[r2SCAN ΔSCF on r2SCAN+rVV10 geometries] clean (110) surface of molybdenum, C atom (in C3H11AlN; bonded to 3 H and N; one of 3 alike) of reacted AlH3(NMe3) (split into C3H11AlN (on Mo) and H (on Mo)), θ = 0.89 nm⁻² (remark: its lab check passed, but had no case like this; other products may be lower; the hole is probably overscreened in this small cell; a charge-transfer final state, so the main line may lie higher): core-level C 1s binding energy (from the Fermi level, calibrated to one measured line) = 287.57 eV
[r2SCAN+rVV10//rev-vdW-DF2] dissociation of adsorbed Al(CH₃CH(CH₂)CH₃)3Cl into adsorbed Al(CH₃CH(CH₂)CH₃)3 and adsorbed Cl on Al-terminated D0₂₃-ZrAl₃(110) (remark: the same calculation in rev-vdW-DF2 missed its lab check; a reactant or product has no intact minimum): activation barrier from the adsorbed reactant = 0.50 eV
[harmonic transition-state theory on RPBE//rev-vdW-DF2] the reaction SiHI2* → SiHI* + I* on Sc/Si-terminated ScSi(010) (axes c < a < b) (remark: the saddle has no imaginary mode on a rigid slab; a reactant or product has no intact minimum; further bonds break past the saddle): log10 of the forward rate constant in s⁻¹ (200 °C) = 12.1, log10 of the forward rate constant in s⁻¹ (300 °C) = 12.2, log10 of the forward rate constant in s⁻¹ (400 °C) = 12.2
[RPBE] Ta diffusion along the Σ5 (210)[001] symmetric tilt grain boundary in fcc Rh (remark: the same calculation in r2SCAN missed its lab check): energy of the substitutional Ta above the most stable state of Ta there = 0.00 eV, energy of the pair of substitutional Ta and a vacancy on Rh sites above the most stable state of Ta there = 0.96 eV, energy of the Ta interstitial or interstitialcy above the most stable state of Ta there = 0.97 eV
[HISS] regular Si-Si bond with added N near the SiO₂/Si(001) interface (model 3), Si side of interface 1, d = 1.6 Å (remark: one site in one model; shallow levels aren't counted; the defect moves or rebonds away from this site; its rebonding leaves an atom further out short of a bond): stable charge with the Fermi level at the VBM of Si = 1 e, stable charge with the Fermi level at the CBM of Si = -1 e
[rev-vdW-DF2] gas-to-solid reaction forming one ZrSi₂(s) from ZrCl₄(g) and 6 SiHCl₃(g), with 4 SiCl₄(g) and 6 HCl(g) as by-products (remark: this method missed its lab check, putting depositions too far uphill): electronic reaction energy = 4.95 eV, reaction free energy with each gas at 1 bar (200 °C) = 3.50 eV, reaction free energy with each gas at 1 bar (300 °C) = 3.22 eV, reaction free energy with each gas at 1 bar (400 °C) = 2.93 eV
[rev-vdW-DF2] I atom adsorbed on the Co/Si-terminated (110) surface of CoSi₂ (remark: this method missed its lab check on binding energies): harmonic free energy of adsorption at 10 Pa (200 °C) = -1.65 eV, harmonic free energy of adsorption at 10 Pa (300 °C) = -1.45 eV, harmonic free energy of adsorption at 10 Pa (400 °C) = -1.24 eV
[G₀W₀@r2SCAN + r2SCAN relaxation energies] YAG (Y3Al5O12) (space group Ia-3d), Rh on Y's site (remark: less sure for a partly filled d or f shell; the host's gap may be too narrow; not converged with the cell's size; not checked against measurements): transition level above valence band (+2/+1) = 1.25 eV
[r2SCAN] 2H-tungsten diselenide (space group P6₃/mmc, No. 194), H–vacancy complex (Hᵢ–v_W), 2H polytype, at the measured lattice, charge -2, Cs but nearly C2v symmetry, local vibrational mode: the 3rd highest of 3, a bend or wag of H across its bonds to W and W: share of the mode's kinetic energy (on the defect's H) = 0.99, angle of the motion from the c axis (for the defect's H) = 0 degrees
[r2SCAN] CuZn (space group Pm3̄m, No. 221), sheared along [1̄1̄1] on (112), cell otherwise free to relax: lowest phonon frequency (over a small supercell's wavevectors without the translations, negative if imaginary, at 5.2% shear strain) = 0.70 THz
[HSE06 ΔSCF on r2SCAN geometries] HfZrO4 (space group Pc), C on O's site next to Y on Zr's site, polar orthorhombic phase, Hf and Zr in alternate (001) planes, charge -1, on the O site with 2 Hf at 2.13 to 2.25 Å and 2 Zr at 2.13 to 2.26 Å, atom: Y with 7 O at 2.21 to 2.92 Å and 1 C at 2.45 Å, part of the defect (remark: such values missed their lab check, which had only other elements): core-level Y 3d binding-energy shift (relative to Y on Hf's site at charge -1) = 0.16 eV
[HSE06] Ta₃N₅ (tantalum(V) nitride) (space group Cmcm, No. 63), Li substitutional on Ta (Li_Ta), 4c site, 6-fold coordinated by nitrogen, average site–N distance 2.08 Å (remark: this charge state isn't settled): distance from the Li atom to its nearest neighbour, N (charge +2) = 2.00 Å, displacement of the Li atom from the lattice site (charge +2) = 0.72 Å, distance from the Li atom to its nearest neighbour, N (charge +1) = 2.09 Å, displacement of the Li atom from the lattice site (charge +1) = 0.36 Å, distance from the Li atom to its nearest neighbour, N (charge -4) = 2.08 Å, displacement of the Li atom from the lattice site (charge -4) = 0.04 Å